Computed values

At the DFT-r2SCAN level, cubic cobalt monoaluminide (space group #221) (in uniaxial strain normal to (111), lateral lattice held) (remark: run without spin, though a magnetic state lies lower at the highest stress) shows a dilatation at 1.2% applied strain in tension of 1.2 %, a dilatation at 3% applied strain in tension of 3.0 %, a dilatation at 6% applied strain in tension of 6.0 %, a dilatation at 9% applied strain in tension of 9.0 %, a dilatation at 12% applied strain in tension of 12.0 % and a dilatation at 15% applied strain in tension of 15.0 %.
According to DFT-r2SCAN, Y2O3 (space group Ia-3) (bixbyite-type structure, in tension along [100], other stresses relaxed) (remark: past the first instability in r2SCAN) has a dilatation at 24.4% applied strain in tension of 10.4 % and a dilatation at 25% applied strain in tension of 10.0 %.
At the DFT-r2SCAN level, cubic copper (space group #225) (in shear on (110) along [001], other stresses relaxed) (remark: past the first instability in r2SCAN) shows a volumetric strain at a shear strain of 17.5% of 2.6 %.
At the DFT-r2SCAN level, cubic vanadium metal (space group #229) (in tension along [111], other stresses relaxed) (remark: past the first instability in r2SCAN) shows a dilatation at 27.5% applied strain in tension of 8.6 %, a dilatation at 30% applied strain in tension of 9.8 %, a dilatation at 32.5% applied strain in tension of 10.9 %, a dilatation at 35% applied strain in tension of 12.0 %, a dilatation at 37.5% applied strain in tension of 12.9 % and a dilatation at 40% applied strain in tension of 13.8 %.
According to DFT-r2SCAN, cubic gallium(III) antimonide (space group #216) (in biaxial tension in (110), equal strains in the plane, free along its normal) has a change in volume when biaxially strained by 0.8% of 1.2 %, a change in volume when biaxially strained by 2% of 3.1 %, a change in volume when biaxially strained by 4% of 6.4 %, a change in volume when biaxially strained by 6% of 9.8 %, a change in volume when biaxially strained by 8% of 13.3 % and a change in volume when biaxially strained by 10% of 16.9 %.
At the DFT-r2SCAN level, tetragonal niobium trialuminide (space group #139) (D022 structure, under a constant hydrostatic pressure of 8 GPa, in tension along [100], other stresses relaxed, stress and strain counted from the hydrostatic state) (remark: past the first instability in r2SCAN) shows a dilatation at 15% applied strain in tension of 7.9 %, a dilatation at 16.2% applied strain in tension of 8.1 % and a dilatation at 17.5% applied strain in tension of 2.2 %.
At the DFT-r2SCAN level, tetragonal tantalum trialuminide (space group #139) (D022 structure, in biaxial tension in (100), equal strains in the plane, free along its normal) shows a change in volume when biaxially strained by 0.8% of 1.1 %, a change in volume when biaxially strained by 2% of 2.8 %, a change in volume when biaxially strained by 4% of 5.5 %, a change in volume when biaxially strained by 6% of 8.1 % and a change in volume when biaxially strained by 8% of 10.3 %.
According to DFT-r2SCAN, cubic indium(III) arsenide (space group #216) (in shear on (111) along [-1-12], other stresses relaxed) has a volumetric strain at a shear strain of 1.4% of 0.0 %, a volumetric strain at a shear strain of 3.5% of 0.0 %, a volumetric strain at a shear strain of 7% of -0.1 %, a volumetric strain at a shear strain of 10.5% of -0.2 %, a volumetric strain at a shear strain of 14% of -0.4 % and a volumetric strain at a shear strain of 17.5% of -0.5 %.
According to DFT-r2SCAN, cubic platinum dialuminide (space group #225) (fluorite-type structure, in uniaxial strain normal to (100), lateral lattice held) (remark: past the first instability in r2SCAN) has a dilatation at 27% applied strain in tension of 27.0 %, a dilatation at 30% applied strain in tension of 30.0 %, a dilatation at 33% applied strain in tension of 33.0 %, a dilatation at 36% applied strain in tension of 36.0 %, a dilatation at 39% applied strain in tension of 39.0 % and a dilatation at 42% applied strain in tension of 42.0 %.
According to DFT-r2SCAN, hexagonal vanadium aluminium carbide (space group #194) (MAX-phase structure, in shear on (10-10) along [-12-10], other stresses relaxed) has a volumetric strain at a shear strain of 1.4% of 0.0 %, a volumetric strain at a shear strain of 3.5% of 0.0 %, a volumetric strain at a shear strain of 7% of 0.1 %, a volumetric strain at a shear strain of 10.5% of 0.2 %, a volumetric strain at a shear strain of 14% of 0.4 % and a volumetric strain at a shear strain of 17.5% of 0.7 %.
According to DFT-r2SCAN, Ge (space group P63/mmc) (hexagonal-diamond structure, in tension along [0001], other stresses relaxed) has a dilatation at 15% applied strain in tension of 12.8 %, a dilatation at 17.5% applied strain in tension of 15.0 %, a dilatation at 20% applied strain in tension of 17.1 % and a dilatation at 22.5% applied strain in tension of 19.6 %.
At the DFT-r2SCAN level, Pd2Si (space group P-62m) (Fe2P-type structure, in tension along [0001], other stresses relaxed) shows a dilatation at 1% applied strain in tension of 0.2 %, a dilatation at 2.5% applied strain in tension of 0.6 %, a dilatation at 5% applied strain in tension of 1.2 %, a dilatation at 7.5% applied strain in tension of 1.9 % and a dilatation at 10% applied strain in tension of 2.8 %.
According to DFT-r2SCAN, tetragonal titanium monoaluminide (space group #123) (L10 structure, in shear on (001) along [100], other stresses relaxed) (remark: run without spin, though a magnetic state lies lower at the highest stress) has a volumetric strain at a shear strain of 1.4% of 0.0 %, a volumetric strain at a shear strain of 3.5% of 0.1 %, a volumetric strain at a shear strain of 7% of 0.5 %, a volumetric strain at a shear strain of 10.5% of 1.0 %, a volumetric strain at a shear strain of 14% of 1.7 % and a volumetric strain at a shear strain of 17.5% of 2.5 %.
At the r2SCAN+rVV10 level, trigonal hafnium disulphide (space group #164) (1T polytype, in shear on (0001) along [-1100], other stresses relaxed) (remark: the indices depend on the axes' setting, which may be turned 180° about c from the usual one) shows a volumetric strain at a shear strain of 17.5% of 5.5 %.
At the DFT-r2SCAN level, cubic scandium trialuminide (space group #221) (L12 structure, in biaxial tension in (110), equal strains in the plane, free along its normal) (remark: past the first instability in r2SCAN) shows a change in volume when biaxially strained by 14% of 25.2 %, a change in volume when biaxially strained by 16% of 29.2 %, a change in volume when biaxially strained by 18% of 33.3 %, a change in volume when biaxially strained by 20% of 37.3 %, a change in volume when biaxially strained by 22% of 41.5 % and a change in volume when biaxially strained by 24% of 45.7 %.
According to DFT-r2SCAN, cubic vanadium mononitride (space group #225) (in tension along [100], other stresses relaxed) (remark: in r2SCAN the structure is unstable, or nearly so, even before it's strained; run without spin, though a magnetic state lies lower at the highest stress) has a dilatation at 1% applied strain in tension of 0.6 %, a dilatation at 2.5% applied strain in tension of 1.5 %, a dilatation at 5% applied strain in tension of 3.0 %, a dilatation at 7.5% applied strain in tension of 4.6 %, a dilatation at 10% applied strain in tension of 6.1 % and a dilatation at 12.5% applied strain in tension of 7.7 %.
At the DFT-r2SCAN level, an ordered alloy with Si on 1 of 8 In sites in InP (space group F-43m) (neutral In7SiP8 cell of symmetry F-43m, in shear on (111) along [11-2], other stresses relaxed) shows a volumetric strain at a shear strain of 21% of -2.5 %, a volumetric strain at a shear strain of 24.5% of -3.2 %, a volumetric strain at a shear strain of 28% of -4.0 %, a volumetric strain at a shear strain of 31.5% of -4.9 %, a volumetric strain at a shear strain of 35% of -5.8 % and a volumetric strain at a shear strain of 37.1% of -6.4 %.
According to DFT-r2SCAN, cubic zirconium monocarbide (space group #225) (in shear on (001) along [110], other stresses relaxed) has a volumetric strain at a shear strain of 1.4% of 0.0 %, a volumetric strain at a shear strain of 3.5% of 0.0 %, a volumetric strain at a shear strain of 7% of 0.0 %, a volumetric strain at a shear strain of 10.5% of -0.1 %, a volumetric strain at a shear strain of 14% of -0.1 % and a volumetric strain at a shear strain of 17.5% of -0.1 %.
At the DFT-r2SCAN level, CdSe (space group F-43m) (in tension along [100], other stresses relaxed) (remark: past the first instability in r2SCAN) shows a dilatation at 27.5% applied strain in tension of 5.3 %, a dilatation at 30% applied strain in tension of 6.1 %, a dilatation at 32.5% applied strain in tension of 7.0 %, a dilatation at 35% applied strain in tension of 8.0 %, a dilatation at 37.5% applied strain in tension of 9.0 % and a dilatation at 40% applied strain in tension of 10.0 %.
At the DFT-r2SCAN level, orthorhombic zirconium oxide (space group #29) (polar orthorhombic structure, axes b < c < a, in tension along [010], other stresses relaxed) shows a dilatation at 13.8% applied strain in tension of 5.7 %, a dilatation at 15% applied strain in tension of 6.3 %, a dilatation at 16.2% applied strain in tension of 7.5 % and a dilatation at 17.5% applied strain in tension of 9.2 %.
According to DFT-r2SCAN, Ru (space group Fm-3m) (in uniaxial strain normal to (110), lateral lattice held) (remark: run without spin, though a magnetic state lies lower at the highest stress) has a dilatation at 1.2% applied strain in tension of 1.2 % and a dilatation at 3% applied strain in tension of 3.0 %.
According to DFT-r2SCAN, ZrN (space group Fm-3m) (in shear on (111) along [-1-12], other stresses relaxed) has a volumetric strain at a shear strain of 1.4% of 0.0 %, a volumetric strain at a shear strain of 3.5% of 0.1 %, a volumetric strain at a shear strain of 7% of 0.3 %, a volumetric strain at a shear strain of 10.5% of 0.7 %, a volumetric strain at a shear strain of 14% of 1.3 % and a volumetric strain at a shear strain of 17.5% of 2.0 %.
At the DFT-PBEsol level, cubic elemental iron (space group #229) (in tension along [110], other stresses relaxed) (remark: past the first instability in PBEsol) shows a dilatation at 30% applied strain in tension of 20.9 %, a dilatation at 32.5% applied strain in tension of 22.9 %, a dilatation at 35% applied strain in tension of 24.9 %, a dilatation at 37.5% applied strain in tension of 27.0 % and a dilatation at 40% applied strain in tension of 29.0 %.
At the DFT-r2SCAN level, hexagonal Ti2AlN (space group #194) (MAX-phase structure, in shear on (0001) along [1-100], other stresses relaxed) shows a volumetric strain at a shear strain of 13.1% of 1.2 %, a volumetric strain at a shear strain of 13.6% of 1.2 % and a volumetric strain at a shear strain of 14% of 1.3 %.